Computed values

We ran r2SCAN, with a core hole on Ti5Ir3 in No. 123 (element: Ir) and found that its average Ir 4f7/2 core-electron binding energy (CEBE) in the core-hole approach is 60.76 eV and its site-to-site spread in Ir 4f7/2 binding energy (max − min) is 0.04 eV.